Computed values

TiMnRhGe in F4̄3m, #216; DFT-PBEsol; VRH shear modulus G 108.4 GPa; isotropic Young's modulus in the Voigt–Reuss–Hill (VRH) scheme 280.6 GPa; C11 377.9 GPa; C12 152.4 GPa; C44 105.5 GPa
Hf₂SSe₃ in Pmn2₁, #31; PET-OMAD-S+D3(BJ) (machine-learned potential); VRH shear modulus G 27.48 GPa; isotropic Young's modulus in the Voigt–Reuss–Hill (VRH) scheme 68.29 GPa; ν_VRH 0.242
HfNi₆Si₆ in P6/mmm, #191; SevenNet-0 (machine-learned potential); VRH shear modulus G 59.08 GPa; isotropic Young's modulus in the Voigt–Reuss–Hill (VRH) scheme 159.8 GPa; C11 225.8 GPa; C12 131.7 GPa; C13 137.2 GPa; C33 421.9 GPa
Fe2CoNi in R3m; MACE-MPA-0 (machine-learned potential) (remark: doubtful: the cell is unstable against strain in DFT); VRH shear modulus G 38.60 GPa; isotropic Young's modulus in the Voigt–Reuss–Hill (VRH) scheme 106.8 GPa; C11 256.5 GPa; C12 109.1 GPa; C13 82.87 GPa; C33 307.4 GPa